Calculated properties

| formula | system | theory | remark | result |
|---|---|---|---|---|
| oxygen vacancy (V_O) close to the interface between amorphous HfO2 and amorphous Al2O3 | 0.9 Å into the amorphous Al2O3 from interface 1, total charge +1, reaction: H in the O vacancy → the vacancy + H on a nearby anion | r2SCAN meta-GGA | one path at one site in one model; the products have a lower arrangement; not checked against measurements | reverse reaction barrier 0.06 eV; reaction energy 3.01 eV |
| hydroxylated monoclinic HfO2(-111), with 2.3 terminal OH and 2.3 bridging OH per nm² | surface Hf atom (bonded to 6 O, and to O of the adsorbate; 1.7 Å below the adsorbate-free surface's top heavy atom) beside adsorbed atomic O, coverage 0.76 per nm² | HSE06 ΔSCF on r²SCAN+rVV10 geometries | its lab check passed, but had no case like this; less sure for a transition metal in a compound | Hf 4f7/2 binding energy shift relative to the substrate peak 0.08 eV |
| Li/Ga co-doped rocksalt ZnO with 4.17% Li and 4.17% Ga on the cation sites | stress-free, Zn44Li2Ga2O48 SQS supercell, one configuration | r²SCAN+rVV10 | the same calculation in HSE06 missed its lab check | calculated band gap (counting any defect levels) 1.64 eV |
| Si | In_Si–Vac_Si, overall spin moment 1 μB when the defect charge is 0, 2 μB when it is -1 | HSE06 hybrid DFT | it has rearranged away from the named sites; the spin is unsure; such barriers missed their lab check, and real ones can be far lower | electron capture barrier E_b (classical, CCD, initial charge state q = 0) 1.61 eV; nonradiative electron capture barrier in the Marcus approximation, charge state 0 before capture 1.91 eV |